Calculated properties

* amorphous In-Ga-Zn oxide (In:Ga:Zn = 3:1:1), In atom (neighbours O at 2.08, 2.12, 2.22 and 2.33 Å; nearest metal Zn at 3.25 Å; 2.24 Å from the defect) with the most spin in its sphere at an O vacancy (charge +1; the missing O was bonded to 4 In; nearest metals In at 2.2 Å, In at 2.2 Å, In at 2.3 Å, In at 2.3 Å and Ga at 3.8 Å): DFT-r2SCAN (remark: a learned potential made the glass; it may ionize in a larger cell; this form is never the stable one in HSE06) s contribution to the local spin moment in the PAW sphere 0.126 electrons, p contribution to the atom's net spin in its projector augmented-wave (PAW) sphere 0.090 electrons, d-orbital spin population in the atom's PAW sphere 0.001 electrons